Computed values

Calculations on an isolated sheet of gallium monosulfide (at the lattice parameters of GaSe) with DFT-PBE yield a CBM depth below vacuum of 4.74 eV.
Calculations on an isolated sheet of Sb₂SnTe₄ with DFT (LDA) yield a CBM depth below vacuum of 4.52 eV.
Calculations on an isolated sheet of Ge₂IN with PW91 yield a CBM depth below vacuum of 4.30 eV.
With DFT-HSE06, we obtain for an isolated sheet of CdCl₄Mn (both in-plane lattice constants changed by +1.2%) a CBM depth below vacuum of 3.23 eV.
With vdW-DF-C09, we obtain for an isolated sheet of ordered W₀.₅Mo₀.₅Se₂ a CBM depth below vacuum of 3.93 eV.
Calculations on an isolated sheet of Bi₂GeTe₄ with DFT-HSE06 (remark: doubtful) yield a CBM depth below vacuum of 4.07 eV.
With HSE06@PBE, we obtain for a sheet of BiSbTe3 a CBM depth below vacuum of 4.08 eV.
Calculations on an isolated sheet of ordered SnS₀.₅Se₁.₅ with DFT (LDA) yield a CBM depth below vacuum of 5.55 eV.
With DFT-HSE06, we obtain for an isolated sheet of BiS₃Sb (at the lattice parameters of BiSbSe₃) (remark: doubtful) a CBM depth below vacuum of 5.58 eV.
Calculations on an isolated sheet of ordered W₀.₅Mo₀.₅Te₂ (both in-plane lattice constants changed by +1.6%) with DFT-PBE (remark: doubtful: the k-points may have missed a band edge, or a crossing of bands) yield a CBM depth below vacuum of 3.90 eV.
Calculations on an isolated sheet of ordered In₀.₅Ga₀.₅S₀.₅Se₀.₅ with r²SCAN+D3(BJ) yield a CBM depth below vacuum of 4.54 eV.
With B3LYP+D3(BJ)-ATM, we obtain for an isolated sheet of ordered AlTe₀.₂₅Se₀.₂₅S₀.₅ (remark: doubtful) a CBM depth below vacuum of 3.27 eV.
With DFT-r2SCAN, we obtain for an isolated sheet of ordered Hf₀.₅Zr₀.₅S₂ a CBM depth below vacuum of 5.19 eV.
Calculations on an isolated sheet of indium(II) sulfide (at the lattice parameters of InSe) with DFT-PBEsol yield a CBM depth below vacuum of 5.23 eV.
Calculations on an isolated sheet of molybdenum(IV) oxide (both in-plane lattice constants changed by +4%) with DFT-PBEsol yield a CBM depth below vacuum of 6.15 eV.
With SCAN, we obtain for an isolated sheet of ClGe₄H₄N (remark: doubtful) a CBM depth below vacuum of 3.25 eV.